At the PBEsol on HSE06 geometries level, Sc on Hf's site next to interstitial Li in monoclinic HfO2 (P21/c) (charge +1, spin 1/2, about C1 symmetry, nucleus: Hf with 7 O at 2.04 to 2.21 Å, 2.21 Å from the atom with the most spin) (remark: the isotropic part lacks core polarization) shows an isotropic hyperfine coupling constant of ¹⁷⁷Hf of -9.26 MHz and an axial part (A∥ − A_iso)/2 of the ¹⁷⁷Hf hyperfine tensor of -0.18 MHz.